Calculated properties

an isolated pair of neutral Cl and La atoms, lowest electronic state found, classical scattering by the repulsive part of the potential, by centre-of-mass energy by scalar-relativistic CCSD(T) (remark: not checked against measurements) → MTCS at 100 eV 4.81 Å², MTCS at 300 eV 2.87 Å², MTCS at 1000 eV 1.40 Å², MTCS at 3000 eV 0.682 Å²
InP, substitutional barium on the indium site by r2SCAN+rVV10 with HSE06 band edges (remark: this method missed its lab check) → (-/0) acceptor level above the valence band 0.72 eV, (-/0) acceptor level below the conduction band 0.70 eV
Σ19 (532)[-111] symmetric tilt grain boundary in CsCl-type RuAl by r2SCAN + Landauer transport (remark: this method missed its lab check on pure metals' clean boundaries; may not be converged) → specific resistance 0.844 fΩ m², mean probability of electron backscattering at the interface 53.6 %, area-normalised Landauer conductance, G/A 0.6345 ×10¹⁵ S/m²
non-crystalline Si3N4 with 4.3 surface NH2 and 4.3 surface NH per square nanometer, dimethylbis(methylcyclopentadienyl)hafnium adsorbed on a full inhibitor layer of acetic acid (bound by AcOH + NH2* → C2H3O2* + NH3; 4.3 per nm²), less one molecule per cell,, 1.16 nm² cell by transition-state theory on optB88-vdW//r2SCAN+rVV10 (remark: not checked against measurements; crowded by its periodic images; one patch of a glass that a learned potential made; the slab has a lower form; with estimated vibrations) → Arrhenius desorption activation energy of the intact molecule at 250 °C 1.13 eV, log10[k_des,mol (s⁻¹)] at 150 °C 4.9, log10[k_des,mol (s⁻¹)] at 250 °C 7.5, log10[k_des,mol (s⁻¹)] at 350 °C 9.3
polar Pca2₁ HfO2 containing Yb on 12.5% of cation sites together with compensating O-site vacancies on 3.12% of O sites, stress-free, one quasi-random Hf28Yb4O62 cell by r2SCAN+rVV10 → volume per cation site 33.68 Å3, average polar distortion amplitude per anion, measured from the fluorite positions 0.242 Å
monoclinic HfO2 (space group P21/c, no. 14), substitutional silver on the hafnium site, net spin 1 μB at charge 0 and 0 μB at charge -1 by DD-r2SCAN (remark: one charge is never the lowest (negative U)) → (-/0) acceptor level above the valence band 1.59 eV, (-/0) acceptor level below the conduction band 4.99 eV
an O vacancy in amorphous In-Ga-Zn oxide (In:Ga:Zn = 1:3:2), 168-atom sample no. 5 by HSE06 (relaxed in HSE06) + transition-state theory with r2SCAN prefactors (remark: a learned potential made the glass; not checked against measurements) → lg(D / cm² s⁻¹) at 100 °C for q = +2 -22.8, lg(D / cm² s⁻¹) at 200 °C for q = +2 -18.1, lg(D / cm² s⁻¹) at 300 °C for q = +2 -15.0, lg(D / cm² s⁻¹) at 400 °C for q = +2 -12.9
amorphous InGaO_x (In/Ga = 1/2), O atom (bonded to 1 In and 2 Ga; 3.11 Å from the defect) at interstitial H (charge +1; as a hydroxyl; nearest metals Ga at 2.4 Å, Ga at 2.4 Å, Ga at 2.7 Å, Ga at 2.8 Å and Ga at 3.0 Å) by LAK on r2SCAN geometries (remark: such values missed their lab check; a learned potential made the glass; includes a lasting rearrangement of the glass) → ¹⁷O QCC (C_Q) 6.07 MHz